Computed values

When Co1 Ta5(1 0 0) (space group Cmmm, #65) (thickness t = 9.1 Å) is calculated with DFT-HSE06, the E_vac − E_F is 4.7 eV.
We ran DFT-r2SCAN on a substitutional cadmium impurity at the palladium site (site 2 of 2) in Ge2 Na1 Pd3 (space group Imma, #74) (substituted fraction x = 1/18) and found that its electronic DOS in a window of about ±0.4 eV centered on the Fermi energy is 0.245 states/eV per atom.